{"formula": "alumotantite (AlTaO4)", "xc": "r2SCAN with the gap of HSE06, with independent particles", "largest principal refractive index in the long-wavelength limit": 2.10, "single-oscillator energy E_0 [eV]": 8.7}
{"formula": "Sc4Ga2O", "sg": "I4/mmm", "xc": "r2SCAN meta-GGA", "imaginary part of the interband dielectric function averaged over 800–2500 nm": 32.0, "spectrally averaged (700–1350 nm) volume-normalised absorption of a small nanosphere in water [μm² per μm³]": 5.0, "spectrally averaged (400–700 nm) volume-normalised absorption of a small nanosphere in water [μm² per μm³]": 19.3}
{"formula": "GeS2", "sg": "I-42d", "xc": "Boltzmann equation in the hybrid HSE06", "ratio of coherences' conductivity κ_C to total lattice thermal conductivity at 300 K (Boltzmann equation, HSE06) [%]": 1.06, "lattice thermal conductivity anisotropy κ_max/κ_min at 300 K (HSE06)": 1.24, "smallest principal value of the lattice thermal conductivity tensor at 300 K (HSE06) [W/m-K]": 7.21, "mean relative phonon linewidth at 300 K (HSE06) [%]": 0.6, "direction-averaged lattice thermal conductivity κ_lat at 300 K from the HSE06 phonon BTE [W/m-K]": 7.79}
{"formula": "Sr2CdP2", "sg": "Cmc21", "xc": "r2SCAN+rVV10", "volume [Å³/atom]": 26.7}
{"formula": "SrBi3O6", "sg": "R-3", "xc": "DFT (PBEsol)", "E_f [eV/atom]": -1.48}
{"formula": "CoHf2N2", "sg": "I4/mmm", "case": "compare: mixture", "xc": "RPBE against the same mixture relaxed again", "RPBE reaction energy for formation from the competing phases [meV atom⁻¹]": -21}
{"formula": "Mg2Zn3SeS4", "sg": "I-4m2", "xc": "r2SCAN+rVV10", "magnetic moment [μ_B/atom]": 0.00}
{"formula": "ScNbSi", "sg": "Pnma", "xc": "r2SCAN meta-GGA", "E_f [eV/atom]": -0.64}
{"formula": "BeCdSi2As4", "sg": "I-4", "xc": "r2SCAN meta-GGA", "volumetric mass density [g/cc]": 4.64, "signed distance to the hull of all other phases (positive above) [meV atom⁻¹]": 44, "cohesive energy [eV/atom]": 3.42}
{"formula": "L12 YPt3", "sg": "Pm-3m", "xc": "r2SCAN meta-GGA", "volumetric mass density [g/cc]": 16.24, "signed distance to the hull of all other phases (positive above) [meV atom⁻¹]": -71, "DOS at E_F [per eV per atom]": 0.72}
{"formula": "SrCu2S2", "sg": "I41/amd", "xc": "HSE06 hybrid DFT", "calculated band gap [eV]": 3.07}
{"formula": "Ba2CuScO4", "sg": "P4/mmm", "xc": "DD-r2SCANH with spin-orbit coupling", "calculated band gap [eV]": 4.17}
{"formula": "Li4Co3Sn3Nb2O16", "sg": "Cm", "xc": "r2SCAN+U", "volumetric mass density [g/cc]": 5.30, "signed distance to the hull of all other phases (positive above) [meV atom⁻¹]": 39}
{"formula": "ScAlN2", "sg": "Pmc21", "case": "temperature: 300", "xc": "Boltzmann equation in PET-MAD, on a structure that the potential relaxed and DFT didn't", "relative coherence contribution to the lattice thermal conductivity at 300 K (BTE, machine-learned potential) [%]": 0.28, "relative contribution of four-phonon processes to the scattering of heat-carrying modes at 300 K, from the Boltzmann transport equation with a machine-learned potential [%]": 3.2, "Λ at κ_cum/κ_L = 0.5 (MLP-based phonon BTE, 300 K) [nm]": 79.2, "lattice thermal conductivity along the a axis at 300 K from the Boltzmann transport equation with a machine learning interatomic potential [W/m-K]": 56.85, "κ_ph,b (300 K, MLIP + BTE) [W/m-K]": 37.09, "lattice thermal conductivity along [001] at 300 K obtained by solving the BTE with MLIP force constants [W/m-K]": 51.97}
{"formula": "Sc2MoO6", "sg": "P321", "case": "wavelength: 248, thickness: 2000, diameter: 50, bias: 3, gap: HSE06, bands: semilocal", "xc": "AMSET (on r2SCAN's bands)", "μ_e in the photodiode [cm²/Vs]": 9.6, "hole mobility in the photodiode [cm²/Vs]": 4.5}
{"formula": "Ta7(P2O7)8", "sg": "P-1", "case": "(111) slab", "xc": "r2SCAN meta-GGA", "surface energy σ [J m⁻²]": 0.58}